crystal; space group; theory; result
Zr₂CoGe (zirconium cobalt germanide); Pmn2₁; r²SCAN; "average Bader volume of Zr 15.2 Å3; average Bader volume of Co 18.9 Å3; average Bader volume of Ge 22.3 Å3"
Ti2MnCo; P4/mmm; r²SCAN; "average Bader volume of Ti 9.7 Å3; average Bader volume of Mn 15.8 Å3; average Bader volume of Co 16.7 Å3"
Sr₄IrAu intermetallic; P4/mmm; r²SCAN; "average Bader volume of Sr 24.0 Å3; average Bader volume of Ir 53.4 Å3; average Bader volume of Au 53.6 Å3"
Y₃Sb₂As; P3̄m1; r2SCAN+rVV10; "average Bader volume of Y 16.4 Å3; average Bader volume of Sb 41.0 Å3; average Bader volume of As 35.3 Å3"
YAu3Ga2; C2/m; r²SCAN; "average Bader volume of Y 16.4 Å3; average Bader volume of Au 23.3 Å3; average Bader volume of Ga 14.7 Å3"
LaCrGa5; P4/mmm; r²SCAN; "average Bader volume of La 21.2 Å3; average Bader volume of Cr 13.5 Å3; average Bader volume of Ga 21.2 Å3"
fluorite-type PtAl2; Fm-3m; r²SCAN; "average Bader volume of Pt 37.6 Å3; average Bader volume of Al 6.9 Å3"
La2(SO4)3; R-3c; r²SCAN; "average Bader volume of La 19.8 Å3; average Bader volume of S 3.5 Å3; average Bader volume of O 18.2 Å3"
CuAs₂F₈; C2/m; r2SCAN+U+rVV10; "average Bader volume of Cu 10.4 Å3; average Bader volume of As 14.2 Å3; average Bader volume of F 15.5 Å3"
CaZnSi (calcium zinc silicide); P6₃/mmc; r²SCAN; "average Bader volume of Ca 14.2 Å3; average Bader volume of Zn 19.7 Å3; average Bader volume of Si 29.2 Å3"
KFeTc2O8; C2/m; r2SCAN+U; "average Bader volume of K 19.3 Å3; average Bader volume of Fe 8.8 Å3; average Bader volume of Tc 11.8 Å3; average Bader volume of O 17.5 Å3"
FePt₃Cu₂ intermetallic; Cmmm; r²SCAN; "average Bader volume of Fe 9.4 Å3; average Bader volume of Pt 17.3 Å3; average Bader volume of Cu 10.2 Å3"